formula; system; method; remark; result
gaseous GaF3(C2H4); name: (ethylene)trifluorogallium; ωB97M-V//ωB97X-D3(BJ); -; cation relaxation energy, E(relaxed) − E(at neutral geometry), for a cation in loosely bound fragments -1.80 eV
gaseous LaCl3(C2H4)⁺; doublet, cation of: trichloro(ethylene)lanthanum; ωB97X-D3(BJ); -; "net atomic charge of lanthanum in the Hirshfeld scheme 1.06 e; lowest Cl Hirshfeld atomic charge -0.24 e; highest Hirshfeld charge on any Cl atom -0.04 e; Hirshfeld partial charge on the coordinated ethylene 0.45 e; unpaired spin population on lanthanum from Hirshfeld analysis 0.02; minimum stockholder (Hirshfeld) spin population at an individual Cl atom 0.00"
AlN (aluminum nitride); O–vacancy complex (O_N–V_Al), charge 0, spin 1, about Cs symmetry, nucleus: Al with 4 N at 1.87 to 1.89 Å, 1.87 Å from the atom with the most spin, mean of 2 alike, the lower in isotropic coupling's size of 2 such; hybrid DFT (HSE06); the sign means little, as η is near 1; "aluminum-27 nuclear quadrupole coupling eQV_zz/h 2.65 MHz; asymmetry parameter η 0.91"
near-interface V_O at the cation-terminated In₀.₅Ga₀.₅As(001)/Al₂O₃ interface; 2.0 Å into the amorphous Al2O3 from interface 1, the upper cation-terminated (001) face of In0.5Ga0.5As against Al2O3, total charge +1, reaction: H in the O vacancy → the vacancy + H on a nearby anion; DFT (r2SCAN); "one path at one site in one model; the reactants have a lower arrangement; the products have a lower arrangement; not checked against measurements"; reaction energy 0.46 eV
Ca-Si co-doped wurtzite AlN with 8.33% Ca and 8.33% Si on the cation sites; (0001) film, +1% biaxial strain, one Al₄₀Ca₄Si₄N₄₈ SQS, lowest-barrier unconstrained switching path found, 48 f.u.; HSE06 on r2SCAN+rVV10 geometries; not checked against measurements; barrier height for polarization switching 74.4 meV per formula unit
vacant Rh site on the Rh/Si-terminated (101) facet of RhSi (structure type MnP); most stable rearrangement of the surface atoms found with 1×1 periodicity; DFT (r2SCAN); "not checked against measurements; a lower path may exist"; "harmonic TST attempt frequency for the hop across [010] 94 THz; TS imaginary frequency, magnitude, across [010] 2.3 THz"
gas-phase dissociative electron attachment e⁻ + AuMe(PH3) → Au(PH3)⁻ + CH3; -; CCSD(T)//ωB97X-D3(BJ); not checked against measurements; thermochemical reaction threshold ΔE(0 K) 1.60 eV
the aqueous cleavage of the Si-N bond of Si(NH2)2F-NHSiH3 (a cluster model of silicon nitride) by HF; 4 further explicit waters, etchant at 1 mol/L, an alternative to the lowest path found, associative path; PBE0-D3(BJ)/SMD//B3LYP-D4; "this method missed its lab check; ωB97M-V's Si-N barriers are far below those from measured etch rates"; Gibbs energy of activation at 25 °C taken as the largest increase from the reactants or any preceding minimum 63.4 kJ/mol
Si(100)-(2×1), with one H on each dimer atom versus amorphous SiO2 with 4.1 OH per nm²; initial uptake of dichlorobis(cyclopentadienyl)hafnium with no inhibitor, precursor at 10 Pa; transition-state theory on rev-vdW-DF2//r2SCAN+rVV10 (no better than guessing on published processes); "this method missed its lab check on sticking probabilities; first steps on ideal surfaces, not a film's selectivity; one patch of a glass that a learned potential made; the limits are for a further step that takes 1 s or no time; the reference surface relaxed to a lower form; the slab has a lower form; this approach missed its lab check on selectivity; uptake on SiO2 may be too low"; "log10(uptake rate on H-terminated Si / uptake rate on SiO₂) at 150 °C (lower bound) -19.9; log10(uptake rate on H-terminated Si / uptake rate on SiO₂) at 250 °C (lower bound) -15.8; log10(uptake rate on H-terminated Si / uptake rate on SiO₂) at 350 °C (lower bound) -13.0; upper limit of the log10 uptake rate ratio, H-terminated Si vs. SiO₂, at 150 °C -11.2; upper limit of the log10 uptake rate ratio, H-terminated Si vs. SiO₂, at 250 °C -8.7; upper limit of the log10 uptake rate ratio, H-terminated Si vs. SiO₂, at 350 °C -7.0"
the aqueous half-reaction [Ru(OH)5(H2O)]⁻ + H⁺ + e⁻ ⇌ [Ru(OH)4(H2O)2]⁻; -; LC-ωPBE-D3(BJ)/SMD//B3LYP-D4 with no outer waters; "the same calculation in ωB97M-V/SMD missed its lab check; the method's mean absolute error on like measurements is 0.44 V"; standard reduction potential E° versus the standard hydrogen electrode 0.43 V
HfNBr adsorbed on Hf/N-terminated HfN(100); -; r2SCAN+rVV10//rev-vdW-DF2; the same calculation in rev-vdW-DF2 missed its lab check; E_f (vs. Hf(s), HBr(g), NH₃(g), H₂(g)) -2.96 eV
hydroxylated monoclinic HfO2(-111), with 2.3 terminal OH and 2.3 bridging OH per nm²; "surface Hf atom (bonded to 6 O, and to S of the adsorbate; 2.0 Å below the adsorbate-free surface's top heavy atom; one of 2 alike) beside the adsorbed product of the step OH* + EtSH → SEt* + H2O, coverage 0.76 per nm²"; r2SCAN+rVV10; the product may have lower forms; "min. Hf-O bond distance 2.06 Å; longest Hf–O bond length 2.21 Å; Hf–S bond length to the adsorbate 2.64 Å"
the aqueous cleavage of the Si-O bond of SiF3-OSi(OH)2F (a cluster model of SiO2) by F⁻; 3 further explicit waters, etchant at 1 mol/L, associative path; ωB97M-V/SMD//B3LYP-D4; this method missed its lab check; "gas-phase electronic energy term in the Gibbs free energy barrier ΔG‡ at 25 °C 80.6 kJ/mol; continuum solvation component of the Gibbs free energy barrier at 25 °C -38.1 kJ/mol; zero-point energy contribution to the Gibbs free energy of activation at 25 °C -6.2 kJ/mol; thermal enthalpy component of the free energy barrier at 25 °C -6.7 kJ/mol; ΔG‡ − ΔH‡ at 25 °C (entropic term, −TΔS‡) 16.2 kJ/mol"
AlH₃* on Al-terminated Al₃Ti(110); -; detailed balance with unit sticking on r2SCAN+rVV10//rev-vdW-DF2; the same calculation in rev-vdW-DF2 missed its lab check on binding energies; "desorption rate constant at 200 °C, log10(k/s⁻¹) -6.1; desorption rate constant at 300 °C, log10(k/s⁻¹) -2.2; desorption rate constant at 400 °C, log10(k/s⁻¹) 0.5"
non-crystalline Ga₂O₃; "Ga atom (neighbours O at 1.87, 1.89, 1.91, 1.95 and 1.96 Å; nearest metal Ga at 2.89 Å; 2.53 Å from the defect) at interstitial H (charge 0; as unbonded H; nearest metals Ga at 2.4 Å, Ga at 2.4 Å, Ga at 2.5 Å, Ga at 2.7 Å and Ga at 3.0 Å)"; HSE06 on r2SCAN geometries; "a learned potential made the glass; this form is never the stable one in HSE06"; "spin-up minus spin-down s-electron count in the atomic PAW sphere -0.002 electrons; p-projected spin density integrated over the atomic PAW sphere -0.003 electrons; d component of the site-projected spin magnetisation (PAW sphere) 0.001 electrons"
pair of neutral K and Ge atoms in vacuum; minimum-energy electronic state among those found; scalar-relativistic r2SCAN; -; "HOMO eigenvalue at an interatomic distance of 0.5 Å -3.67 eV; HOMO eigenvalue at an interatomic distance of 0.6 Å -3.25 eV; HOMO eigenvalue at an interatomic distance of 0.7 Å -3.25 eV; HOMO eigenvalue at an interatomic distance of 0.8 Å -2.81 eV; HOMO eigenvalue at an interatomic distance of 0.9 Å -2.92 eV; HOMO eigenvalue at an interatomic distance of 1 Å -2.93 eV"
amorphous Si₃₆N₂₂C₂₈H₅₄ (SiCN:H, [H] = 39 at.%); reaction Si-CH3 + H2 → Si-H + CH4 of one molecule with one Si-CH3 bond, attack on Si bonded to 2 N and 2 C, cleaving one 1.87 Å bond to C that carries 3 H and 1 Si, at 109°, 110° and 114° to that bond, site chosen for low TS energy; r2SCAN+rVV10; "this method missed its lab check on reaction energies; the glass is a bond-switching model"; E(reacted glass) + E(gas-phase by-product) − E(pristine glass) − E(gas-phase reactant) -0.29 eV
isolated GaN(10-10) slab of 2 cation planes built from the P6_3mc wurtzite phase; bare surfaces; r2SCAN+rVV10; "not checked against measurements; the film left that phase as it relaxed, and what it became depends on the search"; avg. bond length (cation layer no. 1 from the surface, top/bottom avg.) 1.866 Å
the gas-phase ligand exchange B(CH3)3 + AlCl3 → BCl(CH3)2 + Al(CH3)Cl2; -; transition-state theory with Eckart tunneling on PW6B95-D3(BJ)//ωB97X-D3(BJ); not checked against measurements; "base-10 logarithm of the limiting high-pressure rate constant k∞ in cm³ molecule⁻¹ s⁻¹ at 100 °C -18.0; base-10 logarithm of the limiting high-pressure rate constant k∞ in cm³ molecule⁻¹ s⁻¹ at 200 °C -17.3; base-10 logarithm of the limiting high-pressure rate constant k∞ in cm³ molecule⁻¹ s⁻¹ at 300 °C -16.7; base-10 logarithm of the limiting high-pressure rate constant k∞ in cm³ molecule⁻¹ s⁻¹ at 400 °C -16.3"
amorphous In-Zn oxide (In:Zn = 1:1); "In atom (bonded to 5 O; 2.63 Å from the defect) at interstitial H (charge +1; as a hydroxyl; nearest metals In at 2.3 Å, Zn at 2.5 Å, In at 2.6 Å, In at 2.6 Å and In at 2.9 Å)"; HSE06 on r2SCAN geometries; "such values missed their lab check, which had only other elements; a learned potential made the glass"; ¹¹⁵In quadrupole coupling C_Q (eQV_zz/h) 270 MHz
0.25 ML O(fcc)/Ir(111)-(2×2); intact adsorbed N2, surface coverage 0.98 nm⁻²; r2SCAN on r2SCAN+rVV10 geometries; -; surface work function in the presence of the adsorbate 5.71 eV
amorphous phase of In-Ga-Zn-O with 1:1:4 cation stoichiometry; O atom (bonded to 2 In and 1 Zn at 1.93 to 2.12 Å), pristine structure from quench run 1; LAK on r2SCAN geometries; "such values missed their lab check; a learned potential made the glass"; nuclear quadrupole coupling constant C_Q of ¹⁷O 4.15 MHz
gaseous SiBr3; name: tribromosilyl radical; CCSD(T)//ωB97X-D3(BJ); -; adiabatic ionisation potential (AIP) 7.58 eV
a single Rh adatom at an A step (with a square microfacet), with Ni in every second site of its edge, of Rh(111); -; transition-state theory on PBEsol; "the same calculation in r2SCAN+rVV10 missed its lab check on barriers; the added element's arrangement is assumed"; "per-path rate constant for interlayer hopping down the step at 25 °C 1.4 s⁻¹; per-path rate constant for interlayer hopping down the step at 100 °C 380 s⁻¹; per-path rate constant for interlayer hopping down the step at 250 °C 230000 s⁻¹; per-path rate constant for interlayer hopping down the step at 400 °C 7.9e+06 s⁻¹"